Computed values

| Crystal | System | Theory | Remark | Result |
|---|---|---|---|---|
| Al(Me-amd)(CH3) adsorbed on Ru(0001) | Me-amd: N,N'-dimethylacetamidinate | optB88-vdW//rev-vdW-DF2 | the same calculation in rev-vdW-DF2 missed its lab check | E_f (vs. Al(s), CH4(g), NH3(g), H2(g)) 1.19 eV |
| adsorbed Co(CH2CHCH2)(CO)2 on Si-terminated CoSi2(111) | - | RPBE//rev-vdW-DF2 | the same calculation in rev-vdW-DF2 missed its lab check; some starts fell apart, so it may be short-lived | E_f (vs. Co(s), CH4(g), H2O(g), H2(g)) 7.34 eV |
| CHCHCHCHCC/Cu(111) | - | RPBE//rev-vdW-DF2 | the same calculation in rev-vdW-DF2 missed its lab check | formation energy with CH4(g) and H2(g) as reference states 10.84 eV |
| HCOO adsorbed on Rh(111) already carrying 4.0 C adatoms per square nanometre | slab area 1.01 × 10⁻¹⁴ cm² per cell | rev-vdW-DF2 | this method missed its lab check on clean surfaces | formation energy referenced to gas-phase H2O, CH4 and H2 1.37 eV; E_ads − E_ads(clean surface), positive if weaker 0.24 eV |
| interstitial Cl in amorphous In-Ga oxide (In:Ga = 1:1) | at a site where it rests at charge -1 as a chloride ion, with Cl bonded to Ga at 2.52 Å, In at 2.70 Å, In at 2.80 Å, Fermi level at the conduction band minimum, against ½Cl2 | HISS | a learned potential made the glass; not checked against measurements; one site in one model | formation energy of the defect in the -1 charge state 0.16 eV |
| F_O in a-Ga2O3 | for E_F at the conduction band minimum and ½F2 and ½O2 reservoirs, at the oxygen site formerly bound to gallium at 1.86, 1.89 and 1.96 Å | r2SCAN | a learned potential made the glass; not checked against measurements; one site in one model; includes a lasting rearrangement of the glass | formation energy of the defect in the -1 charge state 0.70 eV |
| Mo(CH2CHCH2)Cp adsorbed on Mo(110) | - | r²SCAN+rVV10//rev-vdW-DF2 | the same calculation in rev-vdW-DF2 missed its lab check | formation energy relative to Mo(s), CH4(g) and H2(g) 6.72 eV |
| interstitial chlorine in amorphous indium gallium oxide (In:Ga = 1:5) | relative to ½Cl2 with E_F at the conduction band minimum, for a site whose q = -1 configuration is chloride, Cl bridging Ga at 2.38 Å and In at 2.70 Å | HISS | a learned potential made the glass; not checked against measurements; one site in one model | formation energy of the defect in the -1 charge state -1.36 eV |
| cyclo[CH2CH2CHCHCH] adsorbed on W(110) | - | optB88-vdW//rev-vdW-DF2 | the same calculation in rev-vdW-DF2 missed its lab check | formation energy with CH4(g) and H2(g) as reference states 3.48 eV |
| Ir(CH2CCH2)/Ir(211) | - | rev-vdW-DF2 | this method missed its lab check | formation energy relative to Ir(s), CH4(g) and H2(g) 2.11 eV |
| single H2O inserted as an intact molecule or an OH pair into a low-density (4.75 g/cm³) a-InGaZnO4 model | at a site beside a void where it rests at charge 0 as two hydroxyls, with O bonded to Ga at 1.84 Å, In at 2.45 Å, and O bonded to Zn at 1.92 Å, In at 2.25 Å, Fermi level at the conduction band minimum, against water vapour | r2SCAN | a learned potential made the glass; not checked against measurements, and a related check on crystals missed; without dispersion; one site in one model | formation energy of the defect in the 0 charge state -1.55 eV |
| cyclo[CH2CH2CHCHCH] adsorbed on Co/Si-terminated CoSi(100) | - | rev-vdW-DF2 | this method missed its lab check | formation energy with CH4(g) and H2(g) as reference states 3.81 eV |
| CH2(ads) on CoAl(110) with Al/Co termination | - | optB88-vdW//rev-vdW-DF2 | the same calculation in rev-vdW-DF2 missed its lab check | formation energy with CH4(g) and H2(g) as reference states 0.90 eV |
| C2/Ni(111) | - | r²SCAN+rVV10//rev-vdW-DF2 | the same calculation in rev-vdW-DF2 missed its lab check | formation energy with CH4(g) and H2(g) as reference states 3.83 eV |
| SiCl2F adsorbed on Si/Ti-terminated C54-TiSi2(131) (axes a < b < c) | - | RPBE//rev-vdW-DF2 | the same calculation in rev-vdW-DF2 missed its lab check; some starts fell apart, so it may be short-lived | reaction energy of formation from gaseous HF, SiH4, HCl and H2 -3.53 eV |
| an O vacancy near the interface of amorphous Al2O3 on amorphous InGaZn4O7 | 1.3 Å into the amorphous Al2O3 from interface 2, at a site bonded to 2 Al + 1 In, Fermi level at the VBM of amorphous InGaZn4O7, against O2 molecules | HSE06 | one site in one model; includes a wider rearrangement of the stack; a lower structure may be missing; not checked against measurements | formation energy, charge state +2 -1.94 eV |
| O vacancy near the amorphous Al2O3/amorphous InGa3Zn2O8 interface | a-Al2O3 side, 1.9 Å from interface 1, local coordination 2 Al + 1 Ga, Fermi level at the valence band maximum of a-InGa3Zn2O8, O2 molecule reference | HSE06 | one site in one model; a nearby site is lower; a lower state of another sort isn't counted; a lower structure may be missing; not checked against measurements | formation energy, charge state +2 -1.35 eV |
| Ti(NH)Cl4(ads) on TiN(100) with N/Ti termination | - | RPBE//rev-vdW-DF2 | the same calculation in rev-vdW-DF2 missed its lab check | E_f (vs. Ti(s), HCl(g), NH3(g), H2(g)) -6.26 eV |
| SiClN(CH3)2 adsorbed on Si-terminated ZrSi2(021) (axes c < a < b) | - | r²SCAN+rVV10//rev-vdW-DF2 | the same calculation in rev-vdW-DF2 missed its lab check | E_f vs. CH4(g), NH3(g), SiH4(g), HCl(g) and H2(g) -0.31 eV |
| interstitial fluorine in amorphous indium gallium oxide (In:Ga = 2:1) | fluoride site at q = -1, bond lengths F–Ga 1.93 Å, F–In 2.18 and 2.48 Å, Fermi level at the CBM, relative to ½F2 | HSE06 | a learned potential made the glass; not checked against measurements; one site in one model; includes a lasting rearrangement of the glass | formation energy of the defect in the -1 charge state -2.62 eV |
| SiCl2CH3 adsorbed on Ni/Si-terminated NiSi(111) | - | RPBE//rev-vdW-DF2 | the same calculation in rev-vdW-DF2 missed its lab check | reaction energy of formation from gaseous CH4, SiH4, HCl and H2 -1.61 eV |
| Al(CH3CH(CH2)CH3)F adsorbed on Al-terminated RuAl(100) | - | RPBE//rev-vdW-DF2 | the same calculation in rev-vdW-DF2 missed its lab check | E_f (vs. Al(s), CH4(g), HF(g), H2(g)) 1.52 eV |
| interstitial hydrogen near the interface between amorphous HfO2 and the underlying amorphous In2O3 | d = 6.8 Å from interface 2 into a-In2O3, bonding: 1 O (q = +1), 2 In (q = -1), E_F = VBM of a-In2O3, reference: molecular H2 | HSE06 | one site in one model; not checked against measurements | formation energy, charge state +1 -3.47 eV |
| SiCl2SiCl3 adsorbate on a tetragonal MoSi2(112) slab with Si termination and a pre-existing N adlayer of 7.3 atoms nm⁻² | slab area 1.24 × 10⁻¹⁴ cm² per cell | r²SCAN+rVV10//rev-vdW-DF2 | the same calculation in rev-vdW-DF2 missed its lab check on clean surfaces; the surface itself rearranges; the layer has a lower arrangement that the search missed; may include a further rebuilding of the surface | formation energy referenced to gas-phase HCl, SiH4 and H2 -5.18 eV; E_ads − E_ads(clean surface), positive if weaker 0.34 eV |